Computed values

Crystal  Space group  System  Functional  Remark  Result  lab value
InGaS2  R3m, rhombohedral  -  PBE+D4  -  computed band gap 0.94 eV  -
BaCd2Sb2  P-3m1, trigonal  neutral vacancy on the Cd sublattice (VCd), 30-atom cell, from the pure elements  PET-OMat-S (machine-learned potential)  -  defect formation energy 1.39 eV  -
PtSiSe2TeS  Cm  sheet, 2 layers  PBE+D3(BJ)  doubtful  ionization potential 5.65 eV  -
In3NPAs  Imm2, orthorhombic  -  PBEsol  -  shear modulus (Hill average) 30.45 GPa; Young's modulus (Hill average) 80.68 GPa; Poisson's ratio (Hill average) 0.325; Vickers hardness (empirical estimate) 4.597 GPa; longitudinal speed of sound in a polycrystal 4.528 km/s; transverse speed of sound in a polycrystal 2.306 km/s  -
Ru2FeSn  Fm-3m  (110) surface, 4.3 Å film  PBE  doubtful: it includes the strain energy of another functional's geometry  surface energy 1.67 J/m²  -
CrOCl (chromium(III) oxide chloride)  Pmmn, orthorhombic  -  LDA+U  -  largest spin moment on one atom 3.016 μB  -
R8 Si  R-3  -  LAK  -  computed band gap 0.27 eV  Si (diamond, Fd-3m): band gap = 1.11 eV (298 K)
GeSi3  Pm, monoclinic  Ga on the Si site (GaSi) (site 2 of 9), 1 in 18  PBE  -  substitution energy 0.52 eV  -
cubic spinel germanium(IV) nitride  -  neutral vacancy on the N sublattice (VN), 28-atom cell  PBEsol  -  computed widest gap near the Fermi level 0.797 eV; computed gap between filled and empty levels 0.000 eV  -
GaAlAs2  P3m1, trigonal  (11-20) slab, 8.0 Å film  PBEsol  -  mean distance to the nearest neighbour 2.433 Å; distance between the film's outermost nuclei 6.480 Å; shortest distance between two atoms 2.412 Å  -
BiSbSeTe2  -  neutral vacancy on the Sb sublattice (VSb) in a sheet, 35-atom cell, from the pure elements  PET-OMat-S (machine-learned potential)  -  defect formation energy 1.75 eV  -
Si2GeO6  C2, monoclinic  -  TPSS  doubtful: it includes the strain energy of another functional's geometry  energy of mixing from GeO2 and SiO2 in the P3121 structure 16.38 meV/atom  -
CuAlTe2 (copper aluminum telluride)  I-42d, tetragonal  -  PBE+D3(BJ)  -  computed band gap 1.20 eV  band gap = 2.06 eV (approximate)
SnSi4C5  Imm2, orthorhombic  -  HSE06@PBE  -  computed widest gap near the Fermi level 1.726 eV; computed gap between filled and empty levels 1.726 eV  -
LiPbOI  C2/m, monoclinic  neutral I interstitial (I_i), 24-atom cell  PBE  -  net spin moment of the cell 1 μB; largest spin moment on one atom 0.236 μB  -
ZnAg3  P6_3/mmc, hexagonal  (0001) slab, 4.6 Å film  LDA  doubtful: it includes the strain energy of another functional's geometry  surface energy 1.07 J/m²  -